DFT results

* ordered LiBaSb0.5As0.5 [P-6m2, No. 187], Li monovacancy (V_{Li}), site 1a at 0 0 0: DD-RSH-CAM (remark: further charges may be stable) transition level above valence band (0/-1) 0.01 eV, transition level below conduction band (0/-1) 1.43 eV
* CaV2O6 [C2/m], La on Ca's site: r2SCAN with HSE06 band edges (remark: further charges may be stable) transition level above valence band (+1/0) 3.54 eV, transition level below conduction band (+1/0) 0.97 eV
* Li3TlTiS4 [P-43m, No. 215], substitutional Mg impurity at the Li site (Mg_{Li}): HSE06 (remark: further charges may be stable) transition level above valence band (0/-1) 3.00 eV, transition level below conduction band (0/-1) 0.61 eV
* zinc-blende Ge0.5Si0.5, substitutional W impurity at the Ge site (W_{Ge}): HSE06 transition level above valence band (0/-1) 0.78 eV, transition level below conduction band (0/-1) 0.32 eV